Simulation summary

Within optB88-vdW//rev-vdW-DF2, the elementary step HCOOH* → HCOO* + H* on C6H6-covered Mo(110) with 1.7 preadsorbed C6H6 per nm² (A = 1.75 nm²) (remark: the same calculation in rev-vdW-DF2 missed its lab check on clean surfaces' barriers) is found to have a transition-state energy relative to the adsorbed reactant of 0.59 eV and an Ea of the reverse step, with the products adsorbed apart as the reference of 1.76 eV.